According to rev-vdW-DF2, solid Zr(C8H8F3)2Cl2 (C8H8F3 has SMILES FC(F)(F)CC[c-]1cccc1) (molecular crystal, space group C2/c, 2 formula units per primitive cell) has a density of 1.833 g/cm³ and a lattice constant along the unique axis of 6.586 Å.
At the rev-vdW-DF2 level, SiH3I(s) (molecular crystal, space group P21/c, 4 formula units per primitive cell) shows a density of 2.748 g/cm³, a lattice constant along the unique axis of 8.287 Å and a lowest optical phonon wavenumber at Γ of 27 cm-1.
According to DFT (PBEsol), titanium atoms randomly occupying silicon lattice sites in orthorhombic TiSi (titanium monosilicide) in Pnma (3.1 per 100 lattice sites, or 6% of the Si sites) has a density of 4.36 g/cm³ and a volume change from the perfect crystal with as many sites (uncertain by 0.5 points or more) of 1.2 %.
According to rev-vdW-DF2, solid C8H22Cl2Ge3N2 (SMILES [CH3][Ge]([CH3])([CH3])[N]1CC[N]([Ge]([CH3])([CH3])[CH3])[Ge]1([Cl])[Cl]) (molecular crystal, space group Pbcn, 4 formula units per primitive cell, hypothetical packing copied from the Si analogue) has a density of 1.762 g/cm³, a shortest lattice constant of 6.781 Å, a middle lattice constant of 13.625 Å and a longest lattice constant of 17.752 Å.
According to r2SCAN+rVV10, monoclinic (P21/c) HfO2 with In on 6.25% of the cation sites and compensating vacancies on 1.56% of the O sites (clamped to the polar phase's (001) plane at -2% biaxial strain, in its own lowest orientation, one quasi-random Hf30In2O63 cell) has a density of 10.230 g/cm³ and an effective polar phonon frequency of 361 cm-1.
According to DFT (PBEsol), anti-site disordering in cubic Al2Lu in Fd-3m (long-range order parameter 0.76, where 1 is ordered and 0 random) has a density of 6.49 g/cm³ and a volume change from the perfect crystal with as many sites (uncertain by 0.5 points or more) of 3.0 %.
According to r2SCAN+rVV10, wurtzite AlN with Y on 4.17% of the cation sites (stress-free, one quasi-random Al46Y2N48 cell) has a density of 3.402 g/cm³, an effective polar phonon frequency (perpendicular to c) of 657 cm-1 and an effective polar phonon frequency (along c) of 597 cm-1.
At the r2SCAN+rVV10 level, (Zn, Sn)-codoped w-AlN with Zn on 4.17% and Sn on 4.17% of cation sites (stress-free, one quasi-random Al44Zn2Sn2N48 cell) shows a density of 3.635 g/cm³, an effective polar phonon frequency (perpendicular to c) of 656 cm-1 and an effective polar phonon frequency (along c) of 602 cm-1.